DFT results

niobium nickel antimonide (NbNi6Sb) in #25 | r2SCAN | atomic volume 12.3 Å^3/atom
FeCo6Cu in R-3m | r2SCAN | ΔH_f 0.03 eV/atom